Simulation summary

Crystal, Symmetry, Method, Formation energy from the elements [eV atom⁻¹]
BeHgS2, I-42d, HSE06, -0.68
Ca3Ir4Si4, I-43m, r2SCAN, -0.97
Cu2RbTaTe4, Ama2, r2SCAN+rVV10, -0.53
TeV3, Pm-3n, r2SCAN, -0.15
Sb2SrZn, Pnma, r2SCAN+rVV10, -0.69
gamma-TiH, P42/mmc, r2SCAN, -0.42
La3NiPd, C2/m, r2SCAN+rVV10, -0.42
GePb3S4, I4/mmm, r2SCAN+rVV10, -0.50